HfO2 (Pca2_1), defect pair of a substitutional N impurity at the O site and a substitutional Al impurity at the Hf site, charge +1, spin 1/2, on the O site with 3 Hf at a mean 2.10 Å, about C1 symmetry, nucleus: Hf with 7 O at 2.09 to 2.29 Å, 3.12 Å from the atom with the most spin by HSE06 hybrid DFT (remark: the electron may be partly the host's own; the isotropic part lacks core polarization) -> A_iso(¹⁷⁷Hf) 23.6 MHz, ¹⁷⁷Hf dipolar HFC A_dip (A∥ = A_iso + 2A_dip) 2.11 MHz